First-principles data

r2SCAN+D3(BJ) predicts that Sb7PS12 (space group Pm) has an E_form of -0.33 eV per atom.

DFT-LDA predicts that CuAl3As2S2 (space group P-4m2) has a harmonic mean of the directional hole effective masses of 0.418 m_0.

DFT (PBEsol) predicts that MnFe (space group C2/m) has an E_form of -0.07 eV per atom.

DFT-LDA predicts that GeP2O6F2 (space group P-3) has an average electron effective mass of 1.16 m_0.

PET-MAD-S 1.6 (machine-learned potential) gives Rb2CuPo2 (space group Ibam) (+1.5% biaxial strain in the (001) plane, other dimensions held) an elastic strain energy of 1.940 meV atom⁻¹ and a mean in-plane normal stress in the tension-positive convention of 0.506 GPa.

r2SCAN meta-GGA predicts that RuNiAu5Al (space group Pmm2) has a R(589 nm) of 60.96 %, an optical constant n at 589 nm of 3.086, a 589 nm extinction coefficient of 3.863 and a 193 nm extinction coefficient of 1.764.

r2SCAN+rVV10 gives Pt3Mn4 (space group R3) (remark: not the ground state) a magnetization M of 2.38 Bohr magnetons per atom.

WC predicts that Cr2Al (space group P-3m1) (spins parallel) has a magnetization M of 0.00 Bohr magnetons per atom.

DFT (PBEsol) predicts that Pu2O2Se (space group P-3m1) has a lowest zone-center optical phonon frequency (negative if imaginary) of 80.61 cm^-1.

DFT (PBEsol) predicts that W2Nb (space group Cmcm) has a V/N of 16.2 Å3/atom.

r2SCAN meta-GGA predicts that Ta3Co5 (space group Cmmm) has an electronic density of states near the Fermi level (within about 0.2 eV) of 0.870 states/eV per atom.

r2SCAN meta-GGA gives Cu2MnSiSSe3 (space group Cm) an absorption edge at α = 10 μm⁻¹ of 2.262 eV, a R(589 nm) of 29.87 %, an optical constant n at 589 nm of 3.387, a 589 nm extinction coefficient of 0.266, an optical constant n at 193 nm of 2.343 and a 193 nm extinction coefficient of 1.632.

HSE06 hybrid DFT predicts that ordered Hf0.25Zr0.5Ti0.25O2 (space group C222) (-1.5% biaxial strain in the (010) plane) has a computed minimum direct band gap of 4.758 eV.

MS1 predicts that MgSc2N (space group P63/mmc) has an electronic density of states near the Fermi level (within about 0.2 eV) of 0.902 states/eV per atom.

HSE03 gives ordered HfGa0.5Al1.5 (space group R-3m) a V/N of 17.1 Å3/atom.

DFT (PBEsol) gives Ti2Ir3Ru3 (space group P-3m1) a bulk modulus K of 287 GPa.